Calculated properties

RPBE//rev-vdW-DF2 run on MoHO2Cl* + H* → MoO2Cl* + H2* on Mo(110) (remark: this method puts whole depositions too far uphill) finished: surface reaction energy ΔE, each adsorbate in its own cell = 0.92 eV
transition-state theory with Eckart tunneling on PBE0-D3(BJ)//ωB97X-D3(BJ) run on gas-phase conversion of TiF4 to Ti(SiHCl2)F3 via silylation by SiH2Cl2 with release of HF (remark: not checked against measurements) finished: log10 k at 100 °C (high-pressure limit, k in cm³ molecule⁻¹ s⁻¹) = -41.6, log10 k at 200 °C (high-pressure limit, k in cm³ molecule⁻¹ s⁻¹) = -35.7, log10 k at 300 °C (high-pressure limit, k in cm³ molecule⁻¹ s⁻¹) = -31.9, log10 k at 400 °C (high-pressure limit, k in cm³ molecule⁻¹ s⁻¹) = -29.1
HSE06 run on alpha-alumina in R-3c, vacancy-F pair (V_{Al}–F_{O}), lowest-energy configuration for each charge state (remark: the supercell may bias an open shell's anisotropy; its two charges lie on unlike sites or axes; not checked against measurements) finished: defect level E(-1/-2) − Ev, hydrostatic strain with ΔV/V₀ = -1.5% = 1.743 eV, defect level E(-1/-2) − Ev, hydrostatic strain with ΔV/V₀ = +1.5% = 1.706 eV, CTL (-1/-2) referenced to the valence band edge, -2% in-plane biaxial strain on (001) = 1.630 eV, CTL (-1/-2) referenced to the valence band edge, +2% in-plane biaxial strain on (001) = 1.630 eV, ε(-1/-2) − E_VBM for the lowest-energy orientation under [100] uniaxial stress at -1% strain = 1.701 eV, ε(-1/-2) − E_VBM for the lowest-energy orientation under [100] uniaxial stress at +1% strain = 1.704 eV
a collision-limit estimate on CCSD(T)//PBE0-D3(BJ) with Lindemann falloff run on gas-phase reaction ScCp2Cl → ScCpCl + Cp (remark: not checked against measurements; the program warned about an electronic state) finished: log10(k_max / s⁻¹) at 300 °C in 100 Pa N2, with k_max an upper bound on the rate constant = -21.0
optB88-vdW//rev-vdW-DF2 run on elementary step CH2OH* + * → CHOH* + H* on Ru(10-15) (remark: the same calculation in rev-vdW-DF2 missed its lab check) finished: reaction barrier measured from the adsorbed reactant = 0.52 eV
HSE06 on r²SCAN geometries run on amorphous In-Zn mixed oxide with a molar In-to-Zn ratio of 2:1, Zn atom (bonded to 4 O at 1.95 to 2.05 Å) (the higher in coupling of 2 such), undefected host, quenched structure no. 1 (remark: such values missed their lab check; a learned potential made the glass) finished: ⁶⁷Zn quadrupole coupling constant (C_Q) = 20.0 MHz
RPBE on rev-vdW-DF2 geometries run on single Na atom on freestanding 1H-TaS2 monolayer with an S divacancy formed by removing the top and bottom S atoms of one column (remark: the same calculation in r2SCAN+rVV10 missed its lab check) finished: E_bind at the most favourable binding site, free-atom reference, positive when bound = 2.38 eV, ETS − E_free atom for penetration through the sheet = 0.85 eV, energy at the most stable site relative to an adatom on the pristine sheet = 0.31 eV, energy relative to an adatom on the pristine sheet at the transition state for passing through = 3.54 eV
vdW-DF2 run on Ir(111) with adsorbed SiF2 and no other surface species or termination layer, molecular adsorption, coverage 0.98 nm⁻² (remark: the same calculation in r2SCAN+rVV10 missed its lab check) finished: adsorption energy (negative if bound) = -2.27 eV